PtBi2 [P31m, no. 157] by r²SCAN+D4 => shear modulus 20 GPa, Young's modulus 54 GPa
K2NiF4-type Ba2RuO4 by r²SCAN => shear modulus 58 GPa, Young's modulus 149 GPa
Y2MnO5 [C2/m] by r²SCAN => shear modulus 66 GPa, Young's modulus 173 GPa
Co2Al2GeO8 [C2/m] by r²SCAN+U => shear modulus 107 GPa, Young's modulus 272 GPa
Mg2Ge3O8 [C2/m] by r²SCAN => shear modulus 65 GPa, Young's modulus 171 GPa
marcasite-type RuTe2 by r²SCAN => shear modulus 76 GPa, Young's modulus 186 GPa
DyMg2S3 [P-3m1] by r²SCAN+rVV10 => shear modulus 56 GPa, Young's modulus 138 GPa
Rb5AlO4 [P21/c] by r²SCAN => shear modulus 10 GPa, Young's modulus 28 GPa
ZnIn2SnN4 [I-4, no. 82] by r²SCAN+rVV10 => shear modulus 60 GPa, Young's modulus 159 GPa
perrierite-type Sr4Ti5Si4O22 [C2/m, no. 12] by r²SCAN => shear modulus 64 GPa, Young's modulus 168 GPa
Si4BC4P [R3m] by r²SCAN => shear modulus 196 GPa, Young's modulus 449 GPa
CaAl2C2 [Pnma, no. 62] by r²SCAN => shear modulus 99 GPa, Young's modulus 240 GPa
W2RhPt3 [Pmn2_1, no. 31] by r²SCAN => shear modulus 117 GPa, Young's modulus 312 GPa
UB12 [Fm-3m] by r²SCAN => shear modulus 234 GPa, Young's modulus 527 GPa
K3As6P [P4_1, no. 76] by r²SCAN+rVV10 => shear modulus 7 GPa, Young's modulus 19 GPa
Ga2AlO4 [R3m, no. 160] by r²SCAN => shear modulus 57 GPa, Young's modulus 151 GPa